Crystal & Space group & Method & Result \\
\hline
Y$_2$Ni$_4$AlGe$_3$ & P$\bar{4}$m2 & r2SCAN & unscreened plasma energy of the conduction electrons 4.48 eV; lowest unscreened intraband plasma energy over electric-field directions 3.47 eV; position of the lowest plasmon resonance 16.39 eV; −ε′/ε″ (633 nm) 0.25; solar absorptance of an opaque sample 41 %; daylight transmission at 10 nm thickness 37 % \\
SrPd$_4$BiAs$_2$ & P4/mmm & r2SCAN & unscreened plasma energy of the conduction electrons 4.60 eV; lowest unscreened intraband plasma energy over electric-field directions 4.16 eV; position of the lowest plasmon resonance 13.10 eV; −ε′/ε″ (633 nm) 0.16; solar absorptance of an opaque sample 44 %; daylight transmission at 10 nm thickness 40 % \\
Sc$_4$Bi$_2$AsTe & P2/m & r2SCAN+rVV10 & unscreened plasma energy of the conduction electrons 3.33 eV; lowest unscreened intraband plasma energy over electric-field directions 3.23 eV; position of the lowest plasmon resonance 16.17 eV; solar absorptance of an opaque sample 58 %; daylight transmission at 10 nm thickness 33 %; width of the hyperbolic region 0.00 eV \\
Ag$_2$Sb & C2/m & r2SCAN & unscreened plasma energy of the conduction electrons 5.92 eV; lowest unscreened intraband plasma energy over electric-field directions 4.42 eV; position of the lowest plasmon resonance 11.31 eV; −ε′/ε″ (633 nm) 0.44; solar absorptance of an opaque sample 33 %; daylight transmission at 10 nm thickness 23 % \\